Computed values

HSE06 predicts that a nickel atom occupying a cobalt lattice site (Ni_Co) (7-fold site) in Ta4Co5Sb5 [I-4] (1 in 10) has a calculated largest spacing between adjacent energy levels near the Fermi level of 1.320 eV and a calculated electronic gap between occupied and empty levels of 0.000 eV.
B1WC gives ordered BaSe0.8Te0.2 [Immm] a calculated E_gap of 2.64 eV.
HSE06 predicts that HgZn2S3(110) [P21] (3.8 Å film) has an electron affinity χ of 3.30 eV.
GGA-PBEsol predicts that Na2Li2SrP2 [R-3m] (remark: without LO-TO splitting) has a highest-frequency Γ mode without LO–TO splitting of 384 cm^-1.
r²SCAN+SOC gives SrYZn2Ga2(11-20) [P-3m1] (4.4 Å film) (remark: doubtful: it includes the strain energy of another functional's geometry) a surface energy of 1.13 J m⁻².
PBEsol+SOC gives hexagonal U2N3(0001) (17.0 Å film) a total magnetic moment per atom of 0.50 μB/atom.
r²SCAN gives WAl5 [P6322] a unit-cell parameter a of 4.869 Å and a cell parameter along the c axis of 8.833 Å.
r²SCAN predicts that Ti4Cu5Ag7 [P-43m] has a DOS near E_F (about ±0.4 eV) of 0.740 states/eV per atom.